monoclinic Na₂Mn(SO₄)₂(111̄) surface (C2/c, monoclinic), outermost layer Na, subsurface O, O and SO₂ by r2SCAN+U -> filled surface states above valence top 0.11 eV, empty surface states below conduction bottom 0.35 eV, tensile surface stress averaged over directions 0.7 N/m
monoclinic Ba₂YCu₅S₆(100) surface (C2/m, monoclinic), outermost layer Ba, subsurface S by DFT (r2SCAN) -> filled surface states above valence top 0.14 eV, tensile surface stress averaged over directions -1.1 N/m
monoclinic La₂CrO₆(001) surface (C2/c, monoclinic), outermost layer LaO, subsurface O by DFT (r2SCAN) -> filled surface states above valence top 0.22 eV, tensile surface stress averaged over directions 0.5 N/m
rhombohedral RhBO₃(101̄4) surface (R3̄c, rhombohedral), outermost layer O, subsurface RhBO by DFT (r2SCAN) -> filled surface states above valence top 0.28 eV, empty surface states below conduction bottom 0.41 eV, tensile surface stress averaged over directions 1.2 N/m
Ca4O(PO4)2 (P21), (100) surface, ending in Ca over CaO, 2 O and O by DFT (r2SCAN) -> filled surface states above valence top 0.84 eV, empty surface states below conduction bottom 1.23 eV, tensile surface stress averaged over directions 0.7 N/m
orthorhombic RhAsS(010) surface (Pca2₁, orthorhombic), outermost layer S, subsurface Rh by DFT (r2SCAN) -> filled surface states above valence top 0.26 eV, empty surface states below conduction bottom 0.28 eV, tensile surface stress averaged over directions 0.6 N/m
rhombohedral Rb₂LiGaF₆(112̄0) surface (R3̄m, rhombohedral), outermost layer 2 F, subsurface Rb₂LiGaF₂ by DFT (r2SCAN) -> filled surface states above valence top 0.52 eV, tensile surface stress averaged over directions 0.0 N/m
alpha-Zn3(PO4)2 (C2/c), (11-2) surface, ending in Zn over ZnO2 by DFT (r2SCAN) -> filled surface states above valence top 0.47 eV, tensile surface stress averaged over directions -0.2 N/m
H-type La₂Si₂O₇(010) surface, outermost layer half a layer of O, subsurface O by DFT (r2SCAN) -> filled surface states above valence top 0.55 eV, empty surface states below conduction bottom 0.11 eV, tensile surface stress averaged over directions 1.2 N/m
orthorhombic SnP₄O₁₂(001) surface (Pbcn, orthorhombic), outermost layer O (out of 3 O), subsurface O, O, half a layer of P, P, O, 2 O (out of 3 O) and Sn by DFT (r2SCAN) -> filled surface states above valence top 2.14 eV, tensile surface stress averaged over directions 0.3 N/m
SrRhF6 (P-1), (01-1) surface, ending in F over F and F by DFT (r2SCAN) -> filled surface states above valence top 0.16 eV, tensile surface stress averaged over directions 0.8 N/m
monoclinic Mn(SeO₃)₂(010) surface (P2₁/c, monoclinic), outermost layer O, subsurface O, Se, O and Mn by r2SCAN+U -> filled surface states above valence top 0.80 eV, empty surface states below conduction bottom 0.41 eV, tensile surface stress averaged over directions 0.1 N/m
hexagonal La₃ZnAlS₇(101̄0) surface (P6₃, hexagonal), outermost layer half a layer of Zn, subsurface S by DFT (r2SCAN) -> filled surface states above valence top 0.19 eV, tensile surface stress averaged over directions 0.2 N/m
orthorhombic CsErSiS₄(011) surface (P2₁2₁2₁, orthorhombic), outermost layer S (out of 3 S), subsurface half a layer of Er, S, Si, 2 S (out of 3 S) and Cs by r2SCAN+rVV10 (remark: 4f levels left out) -> filled surface states above valence top 0.30 eV, tensile surface stress averaged over directions 0.2 N/m
orthorhombic Rb₂RuO₄(010) surface (Pnma, orthorhombic), outermost layer O, subsurface Rb₂RuO₂ by DFT (r2SCAN) -> filled surface states above valence top 0.29 eV, tensile surface stress averaged over directions -0.1 N/m
monoclinic Na₂ZnB₆O₁₁(201̄) surface (C2/c, monoclinic), outermost layer half a layer of B, subsurface O by DFT (r2SCAN) -> filled surface states above valence top 1.42 eV, tensile surface stress averaged over directions 0.0 N/m
Cs2ZnBr4 (Pnma), (001) surface, ending in Cs over 2 Br by r2SCAN+rVV10 -> filled surface states above valence top 0.14 eV, tensile surface stress averaged over directions 0.1 N/m
CoF2 (Fm-3m), (331) surface, ending in half a plane of F over half a plane of Co, half a plane of F and F by r2SCAN+U -> filled surface states above valence top 0.13 eV, empty surface states below conduction bottom 0.41 eV, tensile surface stress averaged over directions 2.2 N/m
hexagonal LaInO₃(112̄0) surface (P6₃cm, hexagonal), outermost layer InO₂, subsurface La₂O₂ by DFT (r2SCAN) -> filled surface states above valence top 0.33 eV, tensile surface stress averaged over directions 0.7 N/m
cotunnite-type EuCl₂(100) surface, outermost layer Cl, subsurface Cl by r2SCAN+rVV10 -> filled surface states above valence top 0.38 eV, tensile surface stress averaged over directions 0.4 N/m
Ba2BiAlS5 (Cmc21), (010) surface, ending in S over Bi by r2SCAN+rVV10 -> filled surface states above valence top 0.50 eV, empty surface states below conduction bottom 0.11 eV, tensile surface stress averaged over directions 0.5 N/m
monoclinic Ba₂GeSe₄(001) surface (P2₁/m, monoclinic), outermost layer Ba, subsurface Se by r2SCAN+rVV10 -> filled surface states above valence top 0.15 eV, tensile surface stress averaged over directions 0.3 N/m
SnSi2O6 (C2/c), (110) surface, ending in O over SnO by DFT (r2SCAN) -> filled surface states above valence top 0.21 eV, empty surface states below conduction bottom 0.90 eV, tensile surface stress averaged over directions 2.8 N/m
triclinic BiMnVO₅(100) surface (P1̄, triclinic), outermost layer BiO, subsurface O by r2SCAN+U -> filled surface states above valence top 0.21 eV, tensile surface stress averaged over directions 0.1 N/m